- Si(OEt)4 adsorbed on bare monoclinic HfO2(001), not dissociated, surface concentration 0.95E14 cm-2: r2SCAN+rVV10 (remark: partly dissociated, with a bond stretched by over 18%; the surface is metastable, as it has a lower form; at best metastable, as a reacted form is lower in r2SCAN+rVV10) surface distortion energy 1.43 eV, E_def(adsorbate) 4.11 eV, adsorbate-slab interaction energy, excluding deformation energies -9.12 eV, non-local van der Waals contribution to the adsorption energy -1.05 eV